DFT results

At the HSE06 level, wurtzite GaN with Sc on 25% of the cation sites, with the dopants filling whole columns along c (stress-free, Ga36Sc12N48 cell) shows a lattice constant a of 3.274 Å and a c of 5.198 Å.
According to r2SCAN, an O atom (bonded to 2 In and 1 Zn; to 2 In and 2 Zn without the defect; 3.86 Å from the defect) at interstitial H (charge -1; as a hydroxyl; nearest metals Zn at 2.5 Å, Zn at 2.6 Å, Zn at 2.7 Å, In at 2.8 Å and Zn at 3.0 Å) in a-In-Zn-O (cation ratio In:Zn = 1:1) (remark: such values missed their lab check; a learned potential made the glass; it may ionize in a larger cell; metals trap two of the electrons, and in HSE06 such forms are almost never as stable as charge +1; includes a lasting rearrangement of the glass) has a ¹⁷O QCC (C_Q) of 3.85 MHz and an electric field gradient asymmetry parameter of 0.81.
At the TASK level, an unsaturated bond on a Ga atom bonded to three N atoms, close to the interface of SiO₂ on GaN(11̄00) (0.7 Å into the GaN from interface 2) (remark: one site in one model; one charge is only metastable; the same calculation in HSE06 failed its lab check on Si and SiC) shows an E(0/-1) − EV, with EV of GaN of 3.62 eV.
At the PBE0-D3(BJ) level, the gas-phase reaction InF → In + F shows a reactant In-F distance to the leaving group of 1.995 Å, an overall Wiberg-Mayer bond order between the leaving ligand and the rest of the complex of 0.65, a relaxed bond stiffness (inverse compliance) of the bond being cleaved of 265 N/m, a q_Bader(LG), reactant (LG = leaving group) of -0.78 e and an unrelaxed electronic dissociation energy of 527 kJ mol⁻¹.
At the HSE06 level, v_O–v_O in hexagonal La₂O₃ (charge +1, spin 1/2, on the O site with 6 La at a mean 2.73 Å and the O site with 4 La at a mean 2.39 Å, about Cs symmetry, nucleus: La with 5 O at 2.32 to 2.77 Å, 4.09 Å from the atom with the most spin, mean of 2 alike) (remark: hardly checked against measurements for such a metal; the orbital term is left out, and may be large; the isotropic part lacks core polarization) shows an isotropic HFCC for lanthanum-139 of -28.3 MHz and a b(¹³⁹La) (A∥ = a_iso + 2b) of 23.8 MHz.
At the RPA+rSE@PBEsol//r²SCAN+rVV10 level, AlCl₃ adsorbate on Si(111) with a complete Si–OH termination layer (coverage 0.87 per nm², intact) (remark: not checked against measurements; an idealized termination; counts from the monomer, though the vapour can be largely dimers) shows an adsorbate binding energy Eb (more negative = stronger binding) of -1.88 eV.
According to transition-state theory on optB88-vdW//r²SCAN+rVV10, the reaction MoO2Cl2 → MoO2Cl* + Cl* on clean Ru(101̄0) surface (0.92 nm² cell, gas at 10 Pa) (remark: r2SCAN+rVV10 missed its lab check on sticking probabilities; its electronic state is in doubt; no saddle was found; r2SCAN+rVV10's magnetism here may be an artefact; the path is probably at a poor site) has a log10(forward TOF / s⁻¹) at 250 °C, without the back reaction of 4.2.
At the RPBE//rev-vdW-DF2 level, Ir(111) slab with an OH adsorbate layer (1.03 nm² cell) (remark: lies above a mixture of thinner and denser layers in rev-vdW-DF2) shows an E_f per adsorbate at 5.8 nm⁻² (average, referenced to H₂O(g) and H₂(g)) of 0.44 eV, an E_f per adsorbate at 7.8 nm⁻² (average, referenced to H₂O(g) and H₂(g)) of 0.48 eV, an E_f per adsorbate at 11.6 nm⁻² (average, referenced to H₂O(g) and H₂(g)) of 0.46 eV and an E_f per adsorbate at 13.6 nm⁻² (average, referenced to H₂O(g) and H₂(g)) of 0.48 eV.
At the PBE0-D3(BJ)//ωB97X-D3(BJ) level, the gas-phase reaction RuCp2 + Si(OH)4 → Ru(OSi(OH)3)Cp + CpH (second reactant: a molecular model of a silanol, in a model with no Si-H; surface modeled: silica) (remark: not checked against measurements; the saddle lies below the separated products) shows an activation enthalpy at 298 K relative to the separated reactants on the singlet surface of 179.2 kJ mol⁻¹.
According to r²SCAN+rVV10, monoclinic P21/c ZrO₂ co-doped with Sc (3.12%) and V (3.12%) on the cation sublattice (stress-free, one quasi-random Zr30ScVO64 cell) (remark: not checked against measurements) has a shortest pseudocubic lattice parameter of 5.125 Å, an intermediate pseudocubic lattice constant of 5.201 Å and a maximum pseudocubic lattice parameter of 5.315 Å.
According to CCSD(T)//ωB97X-D3(BJ), dissociative electron capture by gaseous BCl₃ to give BCl₂⁻ and atomic chlorine (remark: not checked against measurements) has a thermochemical threshold at 0 K of 3.61 eV.
At the PBEsol level, antipolar o-Hf₀.₅Zr₀.₅O₂ (Pbca) with 3.12% Mg cation substitution compensated by 1.56% vacancies on the O sublattice (clamped to the polar phase's (111) plane at 0% biaxial strain, in its own lowest orientation, one quasi-random Zr16Hf15MgO63 cell) (remark: not checked against measurements) shows a theoretical VBM–CBM gap (counting any defect levels) of 3.80 eV.
At the r2SCAN level, an O atom (bonded to 1 In, 1 Ga and 1 Zn; to 2 In, 1 Ga and 1 Zn without the defect; 3.06 Å from the defect) at interstitial H (charge +1; as a hydroxyl; nearest metals Ga at 2.3 Å, In at 2.5 Å, In at 2.8 Å, In at 3.1 Å and Zn at 3.2 Å) in a-InGaZnO₄ (cooling rate 3 K/ps) (remark: not checked against measurements; a learned potential made the glass; without the cell's charged background, about 0.2 eV higher per unit of positive charge; with the core hole its sign may differ) shows a ΔEB(O 1s, initial state) with respect to the pristine-film O average of -0.12 eV and an initial-state O 1s core-level binding energy shift relative to the same atom in the defect-free structure of -0.30 eV.
According to ωB97M-V//ωB97X-D3(BJ), the gas-phase dissociation H2CN⁺ (rearranged) → HCN + H⁺ (parent molecule: methaniminyl radical) (remark: not checked against measurements) has an energy of dissociation at 0 K of 7.20 eV.
According to r²SCAN+rVV10, one Ca atom on free-standing monolayer 1H-MoS2 with one S vacancy in the upper face (at the transition state for passing through) (remark: an electronic state is unsure) has a z (mid-plane of the sheet = 0) of -0.77 Å, a Bader charge of Ca of 1.29 e, a Hirshfeld magnetic moment of Ca of 0.14 μ_B, a total magnetic moment of 2 μ_B, a shortest Ca-S distance of 2.48 Å and a shortest Ca-Mo distance of 2.81 Å.
At the transition-state theory on rev-vdW-DF2//r²SCAN+rVV10 level, the reaction [C4H9O3P]H* + MoO2Cl2 → [C4H9O3P]MoO2Cl* + HCl at a full inhibitor layer of butylphosphonic acid (bound by BuPO3H2 + OH* → PC4H10O3* + H2O; 3.4 per nm²), less one molecule per cell, on amorphous SiO₂ surface bearing 4.1 OH groups per nm² (1.45 nm² cell, gas at 10 Pa) (remark: not checked against measurements; a chelated product may be lower; one patch of a glass that a learned potential made; the slab has a lower form; with estimated vibrations) shows an Arrhenius activation energy for product desorption into the gas phase at 400 °C of 0.30 eV and a decadic logarithm of the rate constant for release of the gaseous product from the surface in s⁻¹ at 400 °C of 12.8.
At the RPBE + dilute-defect thermodynamics level, Zrᵢ in ZrSi in No. 63 (in an open site, not as a dumbbell, lowest such form found) (remark: not checked against measurements) shows an E_f^eff (300 °C, stoichiometric) of 8.72 eV, an effective formation energy at 300 °C with 0.2 at.% excess Si of 10.16 eV and an effective formation energy at 300 °C with 0.2 at.% excess Zr of 6.62 eV.
According to r²SCAN+rVV10, the band of the skeletal bend at CH bonded to two C (mixed with the C-C stretch of CH bonded to two C; bend of CH bonded to two C; the highest in wavenumber of 3 such; one mode per cell) at the reacting site after the step OH* + aniline → NHPh* + H2O on hydroxylated monoclinic HfO2(-111), with 2.3 terminal OH and 2.3 bridging OH per nm² (1.3 nm² cell) (remark: such values missed their lab check in r2SCAN+rVV10; the product may have lower forms) has a wave number (harmonic) of 850 cm^-1.
At the r2SCAN level, fluorine substituting for oxygen in amorphous indium gallium zinc oxide (In:Ga:Zn = 4:2:3) (at an O site originally bonded to Ga at 1.80 Å, Zn at 1.89 Å, In at 2.14 Å, Fermi level at the conduction band minimum, against ½F2 and ½O2) (remark: a learned potential made the glass; not checked against measurements; one site in one model) shows a defect formation energy, q = +1 of -0.86 eV.
According to rev-vdW-DF2, CF3CO adsorbed on Rh(111) precovered with 4.0 CO per nm² (1.01 nm² cell) (remark: this method missed its lab check on clean surfaces) has a formation energy with H₂O(g), CH₄(g), HF(g) and H₂(g) as reference species of 3.71 eV and an adsorption energy relative to that on the clean surface (positive = destabilized) of 0.08 eV.
According to r²SCAN+rVV10, a free-standing (100) slab of polar orthorhombic (Pca21) Hf₀.₅Zr₀.₅O₂ with 6 cation layers (polar axis c, Hf and Zr in alternate planes, with 2 H2O taken up on each face per 26 Å² cell) (remark: not checked against measurements) has an average M–O_2c bond length on the positive polar face of 2.01 Å, an average q_Bader of O bound to 2 cations (P+ face) of -1.27 e, an average M–O_3c bond length on the positive polar face of 2.13 Å, an average q_Bader of O bound to 3 cations (P+ face) of -1.34 e, a mean distance from OH to its 2 neighboring cations at the surface with positive polarization charge of 2.20 Å and a mean atoms-in-molecules (AIM) charge of OH shared by 2 cations on the positively poled face of -0.70 e.
According to r²SCAN-D4//ωB97X-D3(BJ), the gas-phase dissociative electron attachment e⁻ + Al(MeCp)Me2 → Al(MeCp)Me + CH3⁻ (remark: not checked against measurements) has a thermochemical threshold at 0 K of 3.15 eV.
According to rev-vdW-DF2, N in place of one Ti atom in the top plane of the Si/Ti-terminated C54-TiSi2(131) surface (axes a < b < c, N relaxes off the site) (remark: this method missed its lab check on pure metals; metastable, as the impurity lies lower away from the site) has a substitution energy of N for Ti (N referenced to gas-phase NH₃ minus 3/2 H₂, Ti to solid Ti) of 1.67 eV and an energy of the impurity at this site relative to the same kind of site 4.6 Å deep (negative means more stable here) of -2.55 eV.
At the ωB97M-V/SMD//B3LYP-D4 with 12 explicit outer waters level, [Co(NH₃)₄(H₂O)₂]²⁺ + NH₃ ⇌ [Co(NH₃)₅(H₂O)]²⁺ + H₂O in water (remark: this method missed its lab check; the method's mean absolute error on like measurements is 1.8 log units) shows a log K for binding at 25 °C of 0.7 and a ΔG° of reaction at 25 °C of -4.1 kJ mol⁻¹.
According to HSE06 on r²SCAN geometries, an In atom (bonded to 5 O; 3.39 Å from the defect) at an O vacancy (charge 0; the missing O was bonded to 3 In; nearest metals In at 1.9 Å, In at 2.5 Å, In at 2.5 Å, In at 3.1 Å and In at 3.3 Å) in a-In-Zn-O (cation ratio In:Zn = 5:1) (remark: such values missed their lab check, which had only other elements; a learned potential made the glass; it may ionize in a larger cell) has a quadrupole coupling constant C_Q of ¹¹⁵In of -218 MHz.
According to r2SCAN, a free-standing 2.04 nm diameter [110] nanowire of Ag in Fm-3m (55 atoms per repeat) (remark: this method missed its lab check on elements' work functions) has a WF of 4.24 eV.
At the harmonic transition-state theory on rev-vdW-DF2 level, the reaction CCHCHCHO* + O* → CCHCCHO* + OH* on Mo(321) (remark: this method missed its lab check on barriers) shows a log10(kf/s⁻¹) at 200 °C, per site at unit coverages of -3.7, a log10(kf/s⁻¹) at 300 °C, per site at unit coverages of -0.8, a log10(kf/s⁻¹) at 400 °C, per site at unit coverages of 1.3 and a log10 of the reverse rate constant in s⁻¹ at 300 °C, per site at unit coverages of 1.7.
At the r²SCAN+rVV10 level, (cyclopentadienyl)tris(dimethylamido)hafnium adsorbed on a full inhibitor layer of trimethoxy(phenyl)silane (bound by SiPh(OMe)3 → SiC9H13O3* + ½ H2; 1.3 per nm²) on clean W(110) surface (1.48 nm² cell) (remark: not checked against measurements) shows a molecular E_ads, negative for exothermic adsorption of -1.18 eV.
At the ωB97X-D3(BJ) level, gaseous GaMe(OAc)⁺ (singlet, cation of: (acetato)(methyl)gallium) shows a centre-to-ligand Ga–C distance of 1.910 Å, a centre-to-ligand Ga–O distance of 1.912 Å, an angle C-Ga-O of 146 degrees and an O–Ga–O valence angle of 69 degrees.
According to r²SCAN+rVV10//rev-vdW-DF2, the reaction CH3CH2CO* → CH3CHCO* + H* on Co(0001) (remark: not checked against measurements) has a reaction energy at infinite separation of the adsorbed species of 0.12 eV.
According to r²SCAN ΔSCF on r²SCAN+rVV10 geometries, a surface Ta atom (bonded to 5 N, and to C of the adsorbate; 0.3 Å below the adsorbate-free surface's top heavy atom; one of 2 alike) beside intact adsorbed Mo(CO)6 on distorted form of the adsorbate-free c-TaN(100) surface (coverage 0.65 per nm²) (remark: its lab check passed, but had no case like this; the thin slab distorts; the surface is metastable, as it has a lower form; the slab is probably too thin, so it may be 0.4 eV off; its calibration, in a metal, may not carry over) has a BE(Ta 4f7/2) relative to the Fermi edge with single-line experimental calibration of 23.49 eV.
According to r2SCAN, an O atom (of a hydroxyl; neighbours Zn at 2.05 Å (which has 4 O), Zn at 2.05 Å (4 O), Ga at 2.19 Å (5 O); H at 0.977 Å; 0.98 Å from the defect) at interstitial H (charge +1; as a hydroxyl; nearest metals Zn at 2.4 Å, Zn at 2.4 Å, Zn at 2.5 Å, Ga at 2.6 Å and Ga at 2.7 Å) in a-Ga-Zn-O (cation ratio Ga:Zn = 1:1) (remark: not checked against measurements; a learned potential made the glass; includes a lasting rearrangement of the glass; without the cell's charged background, about 0.2 eV higher per unit of positive charge; with the core hole its sign may differ) has a ΔEB(O 1s, initial state) with respect to the pristine-film O average of 0.53 eV and an initial-state O 1s core-level binding energy shift relative to the same atom in the defect-free structure of 0.66 eV.